Simulation summary

B2O6Sr3 in No. 167, hole transport / HSE06+SOC / thermoelectric power at 600 K and a carrier density of 1e+18 cm⁻³: 774 μV/K / thermoelectric power at 600 K and a carrier density of 1e+19 cm⁻³: 576 μV/K / thermoelectric power at 600 K and a carrier density of 1e+20 cm⁻³: 378 μV/K / thermoelectric power at 600 K and a carrier density of 1e+21 cm⁻³: 182 μV/K
ordered AlSb0.75As0.25 in No. 215, temp. 300 K / r2SCAN+rVV10 / cubic anharmonicity of the forces at classical thermal amplitudes as a percentage of the harmonic term: 16 / percent of heat-carrying phonon scattering due to four-phonon processes: 18 / percentage of lattice thermal conductivity from wave-like tunnelling: 0.00
LaO6SbSn in No. 149, conduction electrons / HSE06+SOC / thermoelectric power at 900 K and a carrier density of 1e+18 cm⁻³: -531 μV/K / thermoelectric power at 900 K and a carrier density of 1e+19 cm⁻³: -334 μV/K / thermoelectric power at 900 K and a carrier density of 1e+20 cm⁻³: -153 μV/K
HgCd2Se3 in Cc / r2SCAN+rVV10 / ΔHf: -0.6 eV per atom
Lu4O12Zr3 in No. 1 / r²SCAN (remark: signs depend on the cell's orientation) / piezoelectric modulus e31: -0.02 C/m² / piezoelectric modulus e32: -0.21 C/m² / piezoelectric modulus e33: -0.25 C/m² / piezoelectric modulus e34: 0.05 C/m² / piezoelectric modulus e35: 0.02 C/m² / piezoelectric modulus e36: -0.01 C/m²
BaSnTe2 in P21/c, at 300 K / r2SCAN+rVV10 / phonon frequency at 50% of cumulative κ_lat (grain size 100 nm): 47 cm-1 / phonon frequency at 90% of cumulative κ_lat (grain size 100 nm): 100 cm-1
C14H26CdN2O12 in P-1, electrons / HSE06+SOC (remark: The electrons are so heavy that they may hop rather than move in bands, which the calculation assumes) / thermoelectric power at 600 K and a carrier density of 1e+18 cm⁻³: -722 μV/K / thermoelectric power at 600 K and a carrier density of 1e+19 cm⁻³: -523 μV/K / thermoelectric power at 600 K and a carrier density of 1e+20 cm⁻³: -323 μV/K / thermoelectric power at 600 K and a carrier density of 1e+21 cm⁻³: -109 μV/K
Ruddlesden-Popper Sr2SnO4 in I4/mmm, holes / r2SCAN+SOC / thermoelectric power at 900 K and a carrier density of 1e+18 cm⁻³: 780 μV/K / thermoelectric power at 900 K and a carrier density of 1e+19 cm⁻³: 582 μV/K / thermoelectric power at 900 K and a carrier density of 1e+20 cm⁻³: 384 μV/K / thermoelectric power at 900 K and a carrier density of 1e+21 cm⁻³: 193 μV/K